First-principles data

## the second transition state in the aqueous cleavage of the Si-C bond of Si(OH)3-CH2Cl (a cluster model of a low-k film, as made or after a plasma) by water, 3 further explicit waters, in pure water, associative path; at this point: Si-C breaks and 2 H transfers
B3LYP-D4/C-PCM results
d(Si–C) for the bond to the leaving group: 2.829 angstrom
unsigned wavenumber of the imaginary mode: 314 cm^-1

## gaseous SiPhF2, name: difluoro(phenyl)silicon
ωB97X-D3(BJ) results
centre-to-ligand Si–C distance: 1.855 angstrom
centre-to-ligand Si–F distance: 1.602 angstrom
C–Si–F angle: 109 degrees
F–Si–F angle: 107 degrees

## gaseous SiMe(OEt)⁻, doublet, anion of: ethoxo(methyl)silicon
ωB97X-D3(BJ) results
remark: more diffuse functions might bind the anion more; the ion is at best metastable
centre-to-ligand Si–C distance: 1.942 angstrom
Si–O separation: 1.752 angstrom
C–Si–O angle: 94 degrees

## gas-phase reaction Si(CH3)3(NHSi(CH3)3) + Si(CH3)(OSiH3)3 → Si(CH3)4 + Si(CH3)3(NHSi(OSiH3)3), second reactant: a molecular model of a methyl; surface modeled: a low-k organosilicate
ωB97X-D3(BJ) results
length of the newly formed Si–C bond in the first product: 1.88 angstrom
Mayer bond order of the first product's new silicon–carbon bond: 1.12
charge on Si in the first product from Hirshfeld population analysis: 0.39 e
Si-N distance (new bond, second product): 1.69 angstrom
Si–N Mayer bond order in the second product (new bond): 1.25
Hirshfeld partial charge on Si at the reaction center of the second product: 0.58 e